Compound & Symmetry & Method & Upper limit of the phonon spectrum [cm-1] & First moment of the normalized phonon density of states [cm-1] & Θ$_D$ from the first moment of the phonon DOS [K] & Width of the largest phonon bandgap [cm-1] & ZPE [meV/atom] & Specific heat c$_v$ at 298 K [kJ/(kg K)] \\
\hline
CuGa2AsS2 & I-4m2 & r2SCAN & 349 & 200 & 383 & 0 & 37.1 & 0.399 \\